transition-state theory on ωB97M-V//r²SCAN+rVV10 run on amorphous SiO2 with 4.1 OH per nm², reaction O-H* + Hf(OiPr)4 → O-Hf(OiPr)3* + iPrOH (Hf(OiPr)4 = tetraisopropoxohafnium) at a full inhibitor layer of acetic acid (bound by AcOH + OH* → C2H3O2* + H2O; 3.4 per nm²), less one molecule per cell,, 1.45 nm² cell, gas at 10 Pa (remark: not checked against measurements; one patch of a glass that a learned potential made; the separated products may be too high; the slab has a lower form; with estimated vibrations) finished: −kB d ln k_des/d(1/T) of the gaseous product at 250 °C = 0.88 eV, log10[k_des(product) (s⁻¹)] at 250 °C = 9.1
transition-state theory on r²SCAN+rVV10 run on amorphous HfO2 surface bearing 6.7 OH groups per nm², reaction O-H* + Ru(EtCp)2 → O-Ru(EtCp)* + EtCpH (Ru(EtCp)2 = bis(ethylcyclopentadienyl)ruthenium) at a full inhibitor layer of ethanol (bound by EtOH + OH* → C2H5O* + H2O; 5.9 per nm²), less one molecule per cell,, cell footprint 1.19 nm², gas pressure set to 10 Pa (remark: not checked against measurements; one patch of a glass that a learned potential made; with estimated vibrations) finished: −kB d ln k_des/d(1/T) of the gaseous product at 250 °C = 0.69 eV, log10 of the pre-exponential of the product desorption step in s⁻¹ at 250 °C = 18.7, log10[k_des(product) (s⁻¹)] at 250 °C = 12.1
transition-state theory on HSE06-D3(BJ)//r²SCAN+rVV10 run on amorphous Al2O3 surface bearing 7.2 OH groups per nm², reaction O-H* + HfCl4 → O-HfCl3* + HCl, cell footprint 1.11 nm², gas pressure set to 10 Pa (remark: not checked against measurements; one patch of a glass that a learned potential made; other bonds change too; the slab has a lower form) finished: −kB d ln k_des/d(1/T) of the gaseous product at 250 °C = 0.21 eV, log10[k_des(product) (s⁻¹)] at 250 °C = 12.5
transition-state theory on HSE06-D3(BJ)//r²SCAN+rVV10 run on amorphous Si3N4 with 4.3 NH2 and 4.3 NH per nm², reaction N-H* + HfCp2Cl2 → N-Hf(C5H5)2Cl* + HCl (HfCp2Cl2 = dichlorobis(cyclopentadienyl)hafnium), 1.16 nm² cell, gas at 10 Pa (remark: not checked against measurements; its edge-sharing tetrahedra may be unusually reactive; one patch of a glass that a learned potential made; the adsorbed by-product has given its proton to another atom; the slab has a lower form) finished: −kB d ln k_des/d(1/T) of the gaseous product at 250 °C = 1.22 eV, log10[k_des(product) (s⁻¹)] at 250 °C = 4.8